DFT-PBE run on GeSi3 in R3m, Ga_Si center (next to 4 Si), 2.08% Ga doping, in-plane biaxial strain of +1%, (0001) orientation (pseudocubic {111}) finished: theoretical largest spacing between adjacent energy levels near the Fermi level = 0.438 eV, theoretical highest occupied to lowest unoccupied eigenvalue gap = 0.000 eV
HSE06@PBE run on InAlO3 in R3m, (11-20) surface, 6.5 Å film finished: theoretical band-gap energy = 3.26 eV
DFT-PBEsol run on TaWMo, (100)-oriented film, approximately 8 Å thick, indexed in the ordered unit cell, with Re on the outermost Mo sites finished: work function = 4.23 eV
PET-OMAD-S (machine-learned potential) run on W2MoSi6 in C222, neutral V_W center, 36-atom cell, μ_i = μ_i(pure element) finished: E_form = 2.54 eV